unpassivated surface of amorphous Al2O3, etch step SF4(g) → F (on 1 Al) + SF3 (on 1 O) (SF4 breaking its S-F bond), simulation box with 1.11 nm² in-plane area by RPBE//r2SCAN+rVV10 (remark: not checked against measurements; one patch of a glass that a learned potential made) => E(product) − E(separated reactants) -1.46 eV
hydroxylated monoclinic HfO2(-111), with 2.3 terminal OH and 2.3 bridging OH per nm², Cl atom (bonded to Hf of the surface; accepting an H bond from O) of reacted SiMeCl3 (split into CH3Cl2Si (on Hf and O) and Cl (on Hf)), coverage 0.76 per nm² by HSE06 ΔSCF on r2SCAN+rVV10 geometries (remark: not checked against measurements; other products may be lower) => core-level Cl 2p3/2 binding-energy shift (relative to Cl bonded to Si in gaseous SiMeCl3) -3.40 eV